Simulation summary

Crystal & Case & Method & Remark & Core-level Zn 2p binding-energy shift (relative to its element's mean in the defect-free film) [eV] \\
\hline
amorphous oxide of Ga and Zn in the atomic ratio 1:2 & Zn atom (with a share of the trapped electrons; neighbours O at 1.88 and 1.99 Å; nearest metal Zn at 2.40 Å; 1.77 Å from the defect) at an O vacancy holding one H (charge -1; as H on metal; the missing O was bonded to 1 Ga and 3 Zn; nearest metals Zn at 1.8 Å, Zn at 1.9 Å, Zn at 1.9 Å, Ga at 2.3 Å and Zn at 3.2 Å) & LAK ΔSCF on r2SCAN geometries & not checked against measurements; a learned potential made the glass; metals trap two of the electrons, and in HSE06 such forms are almost never as stable as charge +1; without the cell's charged background, about 0.2 eV higher per unit of positive charge & -0.07 \\